Relaxed structures from a DFT study of the Ag vacancy at the coherent twin boundary on (111) in Ag (Fm-3m)

They can include metastable forms, forms that only their symmetry keeps from distorting, and reference structures, such as a clean host or a free molecule. Many lattices were held, and may come from another functional. Learned potentials proposed many of the starting structures, and made any amorphous part.

A periodic cell with the fault and a point defect at one site (167 Ag atoms), relaxed in r2SCAN:
167
Lattice="8.7106 -5.0291 0 0 10.0582 0 0 0 33.2291" pbc="T T T"
Ag 7.26 -2.515 -0.003
Ag 0 0 0.001
Ag 2.902 -0.001 -0.003
Ag 1.45 2.514 -0.003
Ag 7.258 2.516 -0.003
Ag 5.808 5.028 -0.003
Ag 1.452 7.545 -0.003
Ag 5.809 -3.354 2.367
Ag 1.451 -0.838 2.379
Ag 4.358 -0.842 2.366
Ag 7.261 -0.834 2.366
Ag 0 1.675 2.379
Ag 2.901 1.675 2.367
Ag 5.802 1.676 2.366
Ag 1.45 4.195 2.366
Ag 4.353 4.187 2.366
Ag 7.26 4.191 2.379
Ag 0 6.708 2.367
Ag 2.908 6.705 2.366
Ag 2.899 -1.674 4.741
Ag 5.814 -1.681 4.736
Ag 4.347 0.835 4.736
Ag 7.26 0.847 4.736
Ag 0 3.347 4.741
Ag 2.896 3.348 4.736
Ag 5.812 3.355 4.741
Ag 1.451 5.876 4.736
Ag 4.363 5.864 4.736
Ag 7.278 -4.202 4.767
Ag 1.433 0.827 4.767
Ag 0 8.404 4.767
Ag 4.357 -2.516 7.103
Ag 7.275 -2.541 7.103
Ag 2.872 0 7.103
Ag 5.807 0 7.103
Ag 1.436 2.488 7.103
Ag 4.354 2.514 7.103
Ag 7.274 2.542 7.103
Ag 0 5.031 7.103
Ag 2.904 5.029 7.103
Ag 5.838 5.029 7.103
Ag 1.437 7.571 7.103
Ag 7.278 -4.202 9.438
Ag 1.433 0.827 9.438
Ag 0 8.404 9.438
Ag 2.899 -1.674 9.464
Ag 5.814 -1.681 9.469
Ag 4.347 0.835 9.469
Ag 7.26 0.847 9.469
Ag 0 3.347 9.464
Ag 2.896 3.348 9.469
Ag 5.812 3.355 9.464
Ag 1.451 5.876 9.469
Ag 4.363 5.864 9.469
Ag 5.809 -3.354 11.839
Ag 1.451 -0.838 11.826
Ag 4.358 -0.842 11.839
Ag 7.261 -0.834 11.839
Ag 0 1.675 11.826
Ag 2.901 1.675 11.839
Ag 5.802 1.676 11.839
Ag 1.45 4.195 11.839
Ag 4.353 4.187 11.839
Ag 7.26 4.191 11.826
Ag 0 6.708 11.839
Ag 2.908 6.705 11.839
Ag 4.356 -2.515 14.215
Ag 7.26 -2.515 14.208
Ag 0 0 14.204
Ag 2.902 -0.001 14.208
Ag 5.807 0 14.216
Ag 1.45 2.514 14.208
Ag 4.354 2.514 14.215
Ag 7.258 2.516 14.208
Ag 0 5.03 14.215
Ag 2.904 5.029 14.216
Ag 5.808 5.028 14.208
Ag 1.452 7.545 14.208
Ag 7.26 -4.191 16.584
Ag 2.903 -1.676 16.586
Ag 5.808 -1.677 16.588
Ag 1.451 0.838 16.584
Ag 4.354 0.838 16.588
Ag 7.259 0.839 16.588
Ag 0 3.352 16.586
Ag 2.903 3.352 16.588
Ag 5.808 3.353 16.586
Ag 1.452 5.868 16.588
Ag 4.356 5.867 16.588
Ag 0 8.383 16.584
Ag 5.808 -3.353 18.963
Ag 1.451 -0.838 18.962
Ag 4.355 -0.838 18.963
Ag 7.259 -0.838 18.963
Ag 0 1.676 18.962
Ag 2.903 1.676 18.963
Ag 5.807 1.676 18.963
Ag 1.452 4.191 18.963
Ag 4.355 4.191 18.963
Ag 7.26 4.191 18.962
Ag 0 6.706 18.963
Ag 2.904 6.706 18.963
Ag 4.355 -2.515 21.338
Ag 7.259 -2.515 21.338
Ag 0 0 21.339
Ag 2.903 0 21.338
Ag 5.807 0 21.337
Ag 1.451 2.514 21.338
Ag 4.355 2.514 21.338
Ag 7.259 2.515 21.338
Ag 0 5.029 21.338
Ag 2.904 5.029 21.337
Ag 5.808 5.029 21.338
Ag 1.452 7.544 21.338
Ag 7.259 -4.191 23.717
Ag 2.903 -1.676 23.717
Ag 5.808 -1.676 23.717
Ag 1.452 0.838 23.717
Ag 4.356 0.838 23.717
Ag 7.258 0.838 23.717
Ag 0 3.352 23.717
Ag 2.903 3.353 23.717
Ag 5.807 3.353 23.717
Ag 1.452 5.867 23.717
Ag 4.355 5.867 23.717
Ag 0 8.382 23.717
Ag 4.355 -2.515 26.096
Ag 7.259 -2.515 26.096
Ag 0 0 26.095
Ag 2.903 0 26.096
Ag 5.807 0 26.097
Ag 1.451 2.514 26.096
Ag 4.355 2.514 26.096
Ag 7.259 2.515 26.096
Ag 0 5.029 26.096
Ag 2.904 5.029 26.097
Ag 5.808 5.029 26.096
Ag 1.452 7.544 26.096
Ag 5.808 -3.353 28.471
Ag 1.451 -0.838 28.472
Ag 4.355 -0.838 28.472
Ag 7.259 -0.838 28.472
Ag 0 1.676 28.472
Ag 2.903 1.676 28.471
Ag 5.807 1.676 28.472
Ag 1.452 4.191 28.472
Ag 4.355 4.191 28.472
Ag 7.26 4.191 28.472
Ag 0 6.706 28.471
Ag 2.904 6.706 28.472
Ag 2.903 -1.676 30.848
Ag 5.808 -1.677 30.847
Ag 4.354 0.838 30.847
Ag 7.259 0.839 30.847
Ag 0 3.352 30.848
Ag 2.903 3.352 30.847
Ag 5.808 3.353 30.848
Ag 1.452 5.868 30.847
Ag 4.356 5.867 30.847
Ag 7.26 -4.191 30.85
Ag 1.451 0.838 30.85
Ag 0 8.383 30.85
Ag 4.356 -2.515 33.219
Ag 5.807 0 33.218
Ag 4.354 2.514 33.219
Ag 0 5.03 33.219
Ag 2.904 5.029 33.218

A periodic cell with the fault and a point defect at one site (167 Ag atoms), relaxed in r2SCAN:
167
Lattice="8.7106 -5.0291 0 0 10.0582 0 0 0 33.2291" pbc="T T T"
Ag 0.001 0 0.005
Ag 2.903 0 0.005
Ag 1.452 2.514 0.005
Ag 5.815 -3.357 2.364
Ag 1.452 -0.817 2.393
Ag 4.352 -0.836 2.368
Ag 7.266 -0.843 2.364
Ag 0.019 1.666 2.393
Ag 2.885 1.666 2.393
Ag 5.799 1.673 2.364
Ag 1.452 4.187 2.368
Ag 4.348 4.186 2.364
Ag 7.262 4.193 2.368
Ag 0.001 6.715 2.364
Ag 2.903 6.715 2.364
Ag 7.291 -4.191 4.727
Ag 5.808 -1.677 4.726
Ag 2.887 -1.648 4.727
Ag 4.323 0.838 4.727
Ag 7.259 0.838 4.725
Ag 0.016 3.325 4.727
Ag 2.887 3.325 4.727
Ag 5.807 3.352 4.726
Ag 1.452 5.868 4.726
Ag 4.355 5.867 4.725
Ag 0.016 8.41 4.727
Ag 4.349 -2.51 7.092
Ag 7.264 -2.517 7.091
Ag 0.017 0.01 7.065
Ag 2.887 0.01 7.065
Ag 5.8 0.003 7.092
Ag 1.452 2.495 7.065
Ag 4.351 2.512 7.091
Ag 7.266 2.519 7.092
Ag 0.001 5.021 7.092
Ag 2.903 5.021 7.092
Ag 5.815 5.033 7.092
Ag 1.452 7.549 7.091
Ag 7.26 -4.191 9.466
Ag 2.903 -1.675 9.466
Ag 5.808 -1.677 9.466
Ag 1.452 0.838 9.452
Ag 4.354 0.838 9.466
Ag 7.259 0.838 9.463
Ag 0.001 3.352 9.466
Ag 2.902 3.352 9.466
Ag 5.806 3.352 9.466
Ag 1.452 5.868 9.466
Ag 4.355 5.867 9.463
Ag 0 8.383 9.466
Ag 5.808 -3.353 11.84
Ag 1.452 -0.836 11.837
Ag 4.356 -0.838 11.839
Ag 7.26 -0.838 11.84
Ag 0.002 1.675 11.837
Ag 2.901 1.675 11.837
Ag 5.807 1.676 11.84
Ag 1.452 4.191 11.839
Ag 4.355 4.191 11.84
Ag 7.258 4.191 11.839
Ag 0 6.706 11.84
Ag 2.904 6.706 11.84
Ag 4.356 -2.514 14.215
Ag 7.26 -2.515 14.214
Ag 0 0 14.214
Ag 2.903 0 14.214
Ag 5.807 0 14.215
Ag 1.452 2.514 14.214
Ag 4.355 2.514 14.214
Ag 7.259 2.515 14.215
Ag 0.001 5.029 14.215
Ag 2.903 5.029 14.215
Ag 5.807 5.029 14.215
Ag 1.452 7.544 14.214
Ag 7.259 -4.191 16.589
Ag 2.903 -1.676 16.589
Ag 5.807 -1.676 16.59
Ag 1.452 0.838 16.589
Ag 4.355 0.838 16.589
Ag 7.259 0.838 16.589
Ag 0 3.352 16.589
Ag 2.903 3.352 16.589
Ag 5.807 3.353 16.59
Ag 1.452 5.867 16.59
Ag 4.355 5.867 16.589
Ag 0 8.382 16.589
Ag 5.807 -3.353 18.965
Ag 1.452 -0.837 18.966
Ag 4.355 -0.838 18.965
Ag 7.259 -0.838 18.965
Ag 0.001 1.676 18.966
Ag 2.903 1.676 18.966
Ag 5.807 1.676 18.965
Ag 1.452 4.19 18.965
Ag 4.355 4.191 18.965
Ag 7.259 4.191 18.965
Ag 0 6.706 18.965
Ag 2.904 6.706 18.965
Ag 4.355 -2.515 21.341
Ag 7.259 -2.515 21.34
Ag 0 0 21.341
Ag 2.904 0 21.341
Ag 5.807 0 21.341
Ag 1.452 2.515 21.341
Ag 4.355 2.514 21.34
Ag 7.259 2.514 21.341
Ag 0 5.029 21.341
Ag 2.904 5.029 21.341
Ag 5.807 5.029 21.341
Ag 1.452 7.544 21.34
Ag 7.26 -4.191 23.721
Ag 2.904 -1.676 23.721
Ag 5.807 -1.677 23.721
Ag 1.452 0.838 23.72
Ag 4.355 0.838 23.721
Ag 7.259 0.838 23.721
Ag 0.001 3.352 23.721
Ag 2.903 3.352 23.721
Ag 5.807 3.353 23.721
Ag 1.452 5.868 23.721
Ag 4.355 5.867 23.721
Ag 0 8.383 23.721
Ag 4.355 -2.514 26.099
Ag 7.26 -2.515 26.099
Ag 0.001 0 26.1
Ag 2.903 0 26.1
Ag 5.807 0 26.099
Ag 1.452 2.514 26.1
Ag 4.354 2.514 26.099
Ag 7.259 2.515 26.099
Ag 0 5.029 26.099
Ag 2.903 5.029 26.099
Ag 5.807 5.029 26.099
Ag 1.452 7.545 26.099
Ag 5.808 -3.353 28.473
Ag 1.452 -0.837 28.477
Ag 4.355 -0.838 28.475
Ag 7.26 -0.839 28.473
Ag 0.001 1.676 28.477
Ag 2.903 1.676 28.477
Ag 5.806 1.676 28.473
Ag 1.452 4.19 28.475
Ag 4.354 4.19 28.473
Ag 7.26 4.191 28.475
Ag 0 6.707 28.473
Ag 2.903 6.707 28.473
Ag 5.808 -1.677 30.846
Ag 7.259 0.838 30.845
Ag 5.806 3.352 30.846
Ag 1.452 5.868 30.846
Ag 4.355 5.867 30.845
Ag 7.26 -4.192 30.853
Ag 2.904 -1.675 30.853
Ag 1.452 0.838 30.857
Ag 4.354 0.837 30.853
Ag 0.002 3.353 30.853
Ag 2.902 3.353 30.853
Ag -0.001 8.383 30.853
Ag 4.361 -2.515 33.222
Ag 7.261 -2.516 33.222
Ag 5.81 -0.004 33.222
Ag 4.353 2.513 33.222
Ag 7.254 2.514 33.222
Ag 0.002 5.034 33.222
Ag 2.901 5.034 33.222
Ag 5.804 5.025 33.222
Ag 1.452 7.546 33.222

A periodic cell with the fault and a point defect at one site (167 Ag atoms), relaxed in r2SCAN:
167
Lattice="8.7106 -5.0291 0 0 10.0582 0 0 0 33.2291" pbc="T T T"
Ag 2.904 0.021 0.017
Ag 1.47 2.504 0.017
Ag 4.337 2.504 0.017
Ag 5.807 -3.353 2.354
Ag 1.467 -0.811 2.354
Ag 4.34 -0.811 2.354
Ag 7.259 -0.838 2.354
Ag 0.031 1.676 2.354
Ag 5.776 1.676 2.354
Ag 1.467 4.164 2.354
Ag 4.34 4.164 2.354
Ag 7.259 4.191 2.354
Ag 0 6.705 2.354
Ag 2.904 6.706 2.354
Ag 7.266 -4.188 4.718
Ag 2.904 -1.671 4.714
Ag 5.801 -1.671 4.718
Ag 1.47 0.849 4.691
Ag 4.337 0.849 4.691
Ag 7.251 0.841 4.718
Ag 2.904 3.332 4.691
Ag 0.004 3.35 4.714
Ag 5.803 3.35 4.714
Ag 1.453 5.859 4.718
Ag 4.354 5.859 4.718
Ag 0.007 8.387 4.718
Ag 7.257 -2.512 7.093
Ag 0 0 7.095
Ag 2.904 0.001 7.083
Ag 5.807 0 7.095
Ag 8.707 0 7.093
Ag 1.453 2.514 7.083
Ag 4.354 2.514 7.083
Ag 7.261 2.517 7.093
Ag 2.904 5.029 7.095
Ag 5.811 5.03 7.093
Ag 1.453 7.54 7.093
Ag 4.354 7.54 7.093
Ag 7.26 -4.19 9.472
Ag 2.904 -1.675 9.468
Ag 5.806 -1.676 9.472
Ag 1.453 0.839 9.467
Ag 4.354 0.839 9.467
Ag 7.258 0.839 9.472
Ag 0.001 3.352 9.468
Ag 2.904 3.351 9.467
Ag 5.806 3.352 9.468
Ag 1.451 5.866 9.472
Ag 4.356 5.866 9.472
Ag 0.001 8.382 9.472
Ag 5.807 -3.353 11.846
Ag 1.452 -0.837 11.845
Ag 4.355 -0.837 11.845
Ag 7.259 -0.838 11.845
Ag 0.001 1.676 11.845
Ag 2.904 1.676 11.845
Ag 5.806 1.676 11.845
Ag 1.452 4.19 11.845
Ag 4.355 4.19 11.845
Ag 7.259 4.191 11.845
Ag 0 6.705 11.846
Ag 2.904 6.706 11.845
Ag 4.355 -2.514 14.22
Ag 7.259 -2.515 14.22
Ag 0 0 14.22
Ag 2.904 0.001 14.221
Ag 5.807 0 14.22
Ag 1.452 2.514 14.221
Ag 4.355 2.514 14.221
Ag 7.259 2.515 14.22
Ag 0 5.029 14.22
Ag 2.904 5.029 14.22
Ag 5.807 5.029 14.22
Ag 1.452 7.544 14.22
Ag 7.259 -4.19 16.593
Ag 2.904 -1.676 16.594
Ag 5.807 -1.677 16.593
Ag 1.452 0.838 16.594
Ag 4.355 0.838 16.594
Ag 7.259 0.839 16.593
Ag 0.001 3.352 16.594
Ag 2.904 3.352 16.594
Ag 5.806 3.352 16.594
Ag 1.451 5.867 16.593
Ag 4.356 5.867 16.593
Ag 0 8.381 16.593
Ag 5.807 -3.353 18.968
Ag 1.452 -0.838 18.968
Ag 4.355 -0.838 18.968
Ag 7.259 -0.838 18.968
Ag 0 1.676 18.968
Ag 2.904 1.676 18.968
Ag 5.807 1.676 18.968
Ag 1.452 4.191 18.968
Ag 4.355 4.191 18.968
Ag 7.259 4.191 18.968
Ag 0 6.705 18.968
Ag 2.904 6.705 18.968
Ag 4.356 -2.514 21.343
Ag 7.259 -2.515 21.343
Ag 0.001 0 21.343
Ag 2.904 0.001 21.342
Ag 5.806 0 21.343
Ag 1.452 2.514 21.342
Ag 4.355 2.514 21.342
Ag 7.259 2.514 21.343
Ag 0 5.03 21.343
Ag 2.904 5.028 21.343
Ag 5.807 5.03 21.343
Ag 1.451 7.544 21.343
Ag 7.259 -4.191 23.721
Ag 2.904 -1.675 23.72
Ag 5.807 -1.676 23.721
Ag 1.452 0.839 23.721
Ag 4.355 0.839 23.721
Ag 7.259 0.838 23.721
Ag 0.001 3.352 23.72
Ag 2.904 3.352 23.721
Ag 5.806 3.352 23.72
Ag 1.452 5.867 23.721
Ag 4.355 5.867 23.721
Ag 0 8.382 23.721
Ag 4.355 -2.513 26.098
Ag 7.26 -2.515 26.098
Ag 0.001 0 26.099
Ag 2.904 0.001 26.102
Ag 5.806 0 26.099
Ag 1.453 2.514 26.102
Ag 4.355 2.514 26.102
Ag 7.258 2.514 26.098
Ag 0.001 5.028 26.098
Ag 2.904 5.028 26.099
Ag 5.806 5.028 26.098
Ag 1.452 7.545 26.098
Ag 5.807 -3.353 28.47
Ag 1.451 -0.837 28.477
Ag 4.356 -0.837 28.477
Ag 7.26 -0.839 28.471
Ag 0.001 1.675 28.477
Ag 2.904 1.676 28.481
Ag 5.806 1.675 28.477
Ag 1.453 4.191 28.477
Ag 4.354 4.191 28.477
Ag 7.258 4.19 28.471
Ag 0 6.705 28.47
Ag 2.904 6.706 28.471
Ag 2.904 -1.675 30.847
Ag 5.812 -1.677 30.847
Ag 7.262 0.835 30.847
Ag 0.001 3.352 30.847
Ag 5.806 3.352 30.847
Ag 8.706 3.352 30.847
Ag 1.454 5.871 30.847
Ag 4.354 5.871 30.847
Ag 7.256 5.864 30.847
Ag 1.453 0.839 30.858
Ag 4.354 0.839 30.858
Ag 2.904 3.352 30.858
Ag 4.354 -2.506 33.219
Ag 7.267 -2.518 33.219
Ag 0.004 0.002 33.222
Ag 5.803 0.002 33.222
Ag 7.251 2.511 33.219
Ag 0.007 5.024 33.219
Ag 2.904 5.024 33.222
Ag 5.8 5.024 33.219
Ag 1.453 7.552 33.219

A periodic cell with the fault and a point defect at one site (167 Ag atoms), relaxed in r2SCAN:
167
Lattice="8.7106 -5.0291 0 0 10.0582 0 0 0 33.2291" pbc="T T T"
Ag 5.811 -3.355 2.341
Ag 1.433 -0.828 2.318
Ag 4.347 -0.835 2.345
Ag 7.26 -0.847 2.345
Ag 0 1.655 2.318
Ag 2.899 1.674 2.341
Ag 5.814 1.681 2.345
Ag 1.451 4.182 2.345
Ag 4.363 4.194 2.345
Ag 7.277 4.201 2.318
Ag 0 6.71 2.341
Ag 2.897 6.711 2.345
Ag 7.26 -4.191 4.705
Ag 2.902 -1.676 4.717
Ag 5.803 -1.676 4.716
Ag 1.451 0.838 4.705
Ag 4.358 0.842 4.716
Ag 7.261 0.834 4.716
Ag 0 3.351 4.717
Ag 2.908 3.353 4.716
Ag 5.809 3.354 4.717
Ag 1.45 5.863 4.716
Ag 4.353 5.871 4.716
Ag 0 8.383 4.705
Ag 4.355 -2.514 7.097
Ag 7.258 -2.516 7.09
Ag 0 0 7.087
Ag 2.903 0.001 7.09
Ag 5.807 0 7.097
Ag 1.452 2.513 7.09
Ag 4.356 2.515 7.097
Ag 7.26 2.515 7.09
Ag 0 5.028 7.097
Ag 2.904 5.029 7.097
Ag 5.808 5.03 7.09
Ag 1.45 7.544 7.09
Ag 7.26 -4.191 9.47
Ag 2.902 -1.676 9.471
Ag 5.808 -1.677 9.472
Ag 1.451 0.838 9.47
Ag 4.354 0.838 9.472
Ag 7.259 0.839 9.472
Ag 0 3.352 9.471
Ag 2.903 3.352 9.472
Ag 5.808 3.353 9.471
Ag 1.451 5.868 9.472
Ag 4.356 5.867 9.472
Ag 0 8.383 9.47
Ag 5.808 -3.353 11.846
Ag 1.451 -0.838 11.847
Ag 4.355 -0.838 11.846
Ag 7.259 -0.838 11.846
Ag 0 1.676 11.847
Ag 2.903 1.676 11.846
Ag 5.807 1.676 11.846
Ag 1.452 4.191 11.846
Ag 4.355 4.191 11.846
Ag 7.259 4.191 11.847
Ag 0 6.706 11.846
Ag 2.903 6.705 11.846
Ag 4.355 -2.515 14.222
Ag 7.259 -2.515 14.222
Ag 0 0 14.223
Ag 2.903 0 14.222
Ag 5.807 0 14.221
Ag 1.451 2.514 14.222
Ag 4.355 2.514 14.222
Ag 7.259 2.515 14.222
Ag 0 5.029 14.222
Ag 2.904 5.029 14.221
Ag 5.808 5.029 14.222
Ag 1.452 7.544 14.222
Ag 7.259 -4.191 16.596
Ag 2.903 -1.676 16.596
Ag 5.807 -1.676 16.596
Ag 1.452 0.838 16.596
Ag 4.356 0.838 16.596
Ag 7.258 0.838 16.596
Ag 0 3.352 16.596
Ag 2.903 3.353 16.596
Ag 5.807 3.353 16.596
Ag 1.452 5.867 16.596
Ag 4.355 5.867 16.596
Ag 0 8.382 16.596
Ag 5.808 -3.353 18.971
Ag 1.451 -0.838 18.971
Ag 4.355 -0.838 18.971
Ag 7.258 -0.838 18.971
Ag 0 1.676 18.971
Ag 2.903 1.676 18.971
Ag 5.808 1.676 18.971
Ag 1.452 4.191 18.971
Ag 4.355 4.192 18.971
Ag 7.259 4.191 18.971
Ag 0 6.706 18.971
Ag 2.903 6.705 18.971
Ag 4.355 -2.514 21.345
Ag 7.259 -2.515 21.345
Ag 0 0 21.347
Ag 2.903 0 21.345
Ag 5.807 0 21.346
Ag 1.451 2.514 21.345
Ag 4.356 2.515 21.345
Ag 7.259 2.515 21.345
Ag 0 5.029 21.345
Ag 2.904 5.029 21.346
Ag 5.808 5.029 21.345
Ag 1.451 7.544 21.345
Ag 7.26 -4.191 23.727
Ag 2.903 -1.676 23.724
Ag 5.808 -1.677 23.723
Ag 1.451 0.838 23.727
Ag 4.354 0.838 23.723
Ag 7.259 0.839 23.723
Ag 0 3.352 23.724
Ag 2.903 3.352 23.723
Ag 5.808 3.353 23.724
Ag 1.452 5.868 23.723
Ag 4.356 5.867 23.723
Ag 0 8.383 23.727
Ag 4.356 -2.515 26.099
Ag 7.26 -2.515 26.106
Ag 0 0 26.11
Ag 2.903 -0.001 26.106
Ag 5.807 0 26.099
Ag 1.45 2.514 26.106
Ag 4.355 2.514 26.099
Ag 7.258 2.516 26.106
Ag 0 5.03 26.099
Ag 2.904 5.029 26.099
Ag 5.808 5.028 26.106
Ag 1.452 7.545 26.106
Ag 5.809 -3.354 28.475
Ag 1.451 -0.838 28.487
Ag 4.358 -0.842 28.476
Ag 7.261 -0.834 28.476
Ag 0 1.675 28.487
Ag 2.902 1.676 28.475
Ag 5.803 1.676 28.476
Ag 1.45 4.195 28.476
Ag 4.353 4.187 28.476
Ag 7.26 4.191 28.487
Ag 0 6.707 28.475
Ag 2.908 6.705 28.476
Ag 5.814 -1.681 30.847
Ag 4.347 0.835 30.847
Ag 7.26 0.847 30.847
Ag 2.897 3.348 30.847
Ag 1.451 5.876 30.847
Ag 4.363 5.864 30.847
Ag 7.277 -4.201 30.874
Ag 2.899 -1.674 30.851
Ag 1.434 0.828 30.874
Ag 0 3.348 30.851
Ag 5.811 3.355 30.851
Ag 0 8.403 30.874
Ag 4.355 -2.515 33.21
Ag 7.275 -2.542 33.21
Ag 2.872 0 33.21
Ag 5.807 0 33.21
Ag 1.436 2.487 33.21
Ag 4.355 2.515 33.21
Ag 7.275 2.542 33.21
Ag 0 5.029 33.21
Ag 2.904 5.029 33.21
Ag 5.839 5.029 33.21
Ag 1.436 7.571 33.21
